First-principles data

Formula & Space group & Theory & Remark & Result \\
\hline
AlK$_{3}$F$_{6}$ & No. 148 & WC & doubtful: it includes the strain energy of another functional's geometry & energy relative to the Fm-3m structure -15.10 meV/atom \\
Zr2Pd2Sn & P4/mbm & MS-PBEl & - & density of states within about 0.2 eV of the Fermi level 0.456 states/eV per atom \\